ScY2Ag [P4/mmm] (on the lattice of MgY2Sc) was studied in DFT (PBEsol) (remark: doubtful: it relaxed to a cell whose proportions differ from the given one's by over 8%), where its theoretical band-gap energy equals 0.00 eV.
Al4Ir [R-3m] was studied in optPBE-vdW, where its theoretical band-gap energy equals 0.00 eV.